Simulation summary

## Mo(110)/MoO3/Mo(110) heterostructure with bcc Mo and a melt-and-quench MoO3 layer of about 7 Å, averaged over 3 small configurations, listed bottom upward, close-packed rows parallel
DFT (r2SCAN) results
remark: this method missed its lab check; a learned potential made the glass; the film has reacted with the leads
lowest unrelaxed work of separation among the cuts: 2.52 J m-2
relaxed work of separation at the weakest rigid cut: 1.26 J m-2